DFT results

formula	symmetry	method	result
TaAu7	Im-3m	revPBE	density of states within about 0.2 eV of the Fermi energy 1.500 states/eV per atom
PbZrO3	Amm2	GLLB-SC	calculated minimum direct band gap 5.033 eV